Computed values

Compound, System, Theory, Remark, Result
H interstitial in an amorphous In-Ga mixed oxide (In:Ga = 1:5 by moles of metal), mean over sites, HSE06 + transition-state theory with r2SCAN prefactors, a learned potential made the glass; not checked against measurements; a larger cell would probably lower r2SCAN's barrier at some sites, "log10 of the lowest-barrier hop's rate per second (charge -1, from H on metal to a hydroxyl, at 100 °C) -1.9"
substitutional F at the O site in a-InGaZnO with In:Ga:Zn = 1:1:4, mean over sites, HISS + transition-state theory with r2SCAN prefactors, a learned potential made the glass; not checked against measurements; a lower hop is often missed; one hop doesn't show how mobile it is, "log10 of the lowest-barrier hop's rate per second (charge +1, F moves to another place, at 100 °C) -8.2; log10 of the lowest-barrier hop's rate per second (charge +1, F moves to another place, at 250 °C) -2.0; log10 of the lowest-barrier hop's rate per second (charge +1, F moves to another place, at 400 °C) 1.5"
molecule of H2 occupying an interstice in an amorphous oxide of Ga and Zn in the atomic ratio 2:1, mean over sites beside voids, r2SCAN + transition-state theory, a learned potential made the glass; not checked against measurements, "log10 of the lowest-barrier hop's rate per second (charge 0, H2 moves to another place, at 100 °C) 1.7; log10 of the lowest-barrier hop's rate per second (charge 0, H2 moves to another place, at 250 °C) 4.6"
H_O (one H on an O site) in amorphous In-Ga-Mg oxide with In:Ga:Mg = 1:1:1, mean over sites, HSE06 + transition-state theory with r2SCAN prefactors, a learned potential made the glass; not checked against measurements, "log10 of the lowest-barrier hop's rate per second (charge +1, from H on metal to a hydroxyl, at 100 °C) -0.6; log10 of the lowest-barrier hop's rate per second (charge +1, from H on metal to a hydroxyl, at 250 °C) 3.3; log10 of the lowest-barrier hop's rate per second (charge +1, from H on metal to a hydroxyl, at 400 °C) 5.6"
substitutional F on the O site in amorphous In-Ga-O (In:Ga = 1:1), mean over sites, r2SCAN + transition-state theory, a learned potential made the glass; not checked against measurements; a lower hop is often missed; one hop doesn't show how mobile it is, "log10 of the lowest-barrier hop's rate per second (charge +1, F moves to another place, at 100 °C) -3.6; log10 of the lowest-barrier hop's rate per second (charge +1, F moves to another place, at 250 °C) 1.1; log10 of the lowest-barrier hop's rate per second (charge +1, F moves to another place, at 400 °C) 3.7"
substitutional Cl on the O site in amorphous Ga-Zn-O (Ga:Zn = 5:1), mean over sites, DD-PBE0 + transition-state theory with r2SCAN prefactors, a learned potential made the glass; not checked against measurements; a lower hop is often missed; one hop doesn't show how mobile it is, "log10 of the lowest-barrier hop's rate per second (charge +1, Cl moves to another place, at 100 °C) -9.4; log10 of the lowest-barrier hop's rate per second (charge +1, Cl moves to another place, at 250 °C) -3.0; log10 of the lowest-barrier hop's rate per second (charge +1, Cl moves to another place, at 400 °C) 0.6"